DFT results

Within B2GP-PLYP-D3(BJ)//ωB97X-D3(BJ), the gas-phase dissociative ionization e⁻ + IrCp(vtms)(CO) → IrCp(vtms)⁺ + CO + 2 e⁻ (vtms: vinyltrimethylsilane) (remark: not checked against measurements) is found to have a minimum energy thermochemically required for the reaction at 0 K of 8.71 eV.
Within GGA-PBEsol, the band of the torsion of OH bonded to Si (mixed with the bend of OH bonded to Si; the higher in wavenumber of 2 such; one mode per cell) at the reacting site after the step Hf-O-H* + SiH(NMe2)3 → Hf-O-SiH(NMe2)2* + HNMe2 (earlier: HfCl4 binds at O-H and loses Cl as HCl, then H2O replaces the grafted group's Cl with OH, releasing HCl (three times)) on OH-terminated α-cristobalite SiO2(101) with 4.9 single Si-OH groups per nm² (supercell cross-section 1.6 nm²) (remark: not checked against measurements; the product may have lower forms) is found to have an IR intensity per cell with the field normal to the surface of 79 km/mol.
The band of the symmetric Mo-N stretch of NH2 bonded to two Mo (one mode per cell) at the reacting site before the step NH2* → NH* + H* (earlier: NH2 is adsorbed alone) on clean Mo(110) surface (supercell cross-section 1.1 nm²) was studied in rev-vdW-DF2, where its mean bond distance of the stretching bonds equals 2.175 Å.
Within HSE06 ΔSCF on r2SCAN+rVV10 geometries, a surface N atom (bonded to 3 Si, and to Al of the adsorbate; level with the adsorbate-free surface's top heavy atom) beside reacted AlCl3 (split into AlCl (on N) and 2 × Cl (on Si)) on bare β-Si3N4(10-10) (coverage 0.76 per nm²) (remark: its lab check passed, but had no case like this; other products may be lower) is found to have an E_B(N 1s) (adsorbate-free surface E_vac = 0, calibrated to one experimental line) of 404.42 eV and a ΔBE(N 1s) vs. the substrate peak of 0.83 eV.
Within harmonic transition-state theory on RPBE//rev-vdW-DF2, HCOOH* → HCOO* + H* on EtCp-precovered Ir(211) (1.6 EtCp/nm²) (cell cross-section 1.82 nm^2) (remark: any barrier to entering the layer is left out) is found to have a common logarithm of the reaction probability per surface collision from the gas phase at 300 °C, layer blocking not included of -1.1.
Within r2SCAN + T-matrix and Boltzmann transport, substitutional Mn on the Zn site in B4 zinc(II) oxide (neutral charge state, spin moment 5 μ_B, defect density 1×10²⁰ cm⁻³, orientationally averaged) (remark: this method missed its lab check; leaves out scattering by the defect's spin or reorientation) is found to have a k_L (T = 200 K) of 76.3 W/m-K, a k_L (T = 400 K) of 32.0 W/m-K and a k_L (T = 600 K) of 19.3 W/m-K.
Within HSE06 on r2SCAN geometries, a Ga atom (bonded to 5 O; 3.96 Å from the defect) at an O vacancy holding two H (charge +2; as one H on metal and a hydroxyl; the missing O was bonded to 1 In, 1 Ga and 1 Zn; nearest metals Ga at 2.0 Å, In at 2.2 Å, Zn at 2.2 Å, Ga at 3.2 Å and Ga at 3.8 Å) in amorphous In-Ga-Zn oxide (In:Ga:Zn = 1:4:1) (remark: such values missed their lab check; a learned potential made the glass) is found to have a C_Q(⁷¹Ga) of -14.4 MHz.
Li diffusion along the Σ11 symmetric tilt grain boundary of fcc Rh with boundary plane (113) and tilt axis [1-10] was studied in RPBE (remark: the same calculation in r2SCAN missed its lab check), where its ΔE_seg (reference: most stable solute site in bulk Rh, negative = segregation favored) equals -0.13 eV.